{"compound": "orthorhombic V3GeN (130) surface", "space_group": "Cmcm", "system": "top layer Ge, then 3 V", "method": "r2SCAN", "γ_surf [J/m^2]": 1.4}
{"compound": "AgSbTe2", "space_group": "R-3m", "system": "(10-14) surface, ending in AgSbTe2 over AgSbTe2", "method": "r²SCAN+rVV10", "γ_surf [J/m^2]": 0.4}
{"compound": "EuB6", "space_group": "Pm-3m", "system": "(100) surface, ending in half a plane of Eu over B", "method": "r2SCAN", "γ_surf [J/m^2]": 2.6}
{"compound": "orthorhombic Na3AlP2 (121) surface", "space_group": "Ibam", "system": "top layer Na, then Na and NaAl", "method": "r2SCAN", "γ_surf [J/m^2]": 0.5}
{"compound": "orthorhombic KPrF4 (100) surface", "space_group": "Pnma", "system": "top layer half a plane of F, then 2 F and F", "method": "r2SCAN", "γ_surf [J/m^2]": 0.6}
{"compound": "NiSc7Cl12", "space_group": "R-3", "system": "(31-42) surface, ending in Sc over NiSc5Cl12", "method": "r2SCAN", "γ_surf [J/m^2]": 0.5}
{"compound": "orthorhombic Fe5B6 (010) surface", "space_group": "Cmmm", "system": "top layer half a plane of Fe, then B", "method": "r2SCAN", "γ_surf [J/m^2]": 2.2}
{"compound": "monoclinic Sc2Zr3C4 (101) surface", "space_group": "C2/m", "system": "top layer Sc2Zr3C4, then Sc2Zr3C4", "method": "r2SCAN", "γ_surf [J/m^2]": 1.5}
{"compound": "trigonal Ir3Si2 (10-10) surface", "space_group": "P-3m1", "system": "top layer half a plane of Ir, then IrSi", "method": "r2SCAN", "γ_surf [J/m^2]": 2.5}
{"compound": "monoclinic ordered Ba0.25Sr0.25Ca0.5Se (31-1) surface", "space_group": "P2/m", "system": "top layer BaSrCa2Se4, then BaSrCa2Se4", "method": "r²SCAN+rVV10", "γ_surf [J/m^2]": 0.9}
{"compound": "monoclinic Mg5In5Ga2 (311) surface", "space_group": "C2/m", "system": "top layer Mg5In5Ga2, then Mg5In5Ga2", "method": "r2SCAN", "γ_surf [J/m^2]": 0.5}
{"compound": "orthorhombic zirconium diphosphide (100) surface", "space_group": "Pnma", "system": "top layer 2 P, then Zr", "method": "r2SCAN", "γ_surf [J/m^2]": 1.3}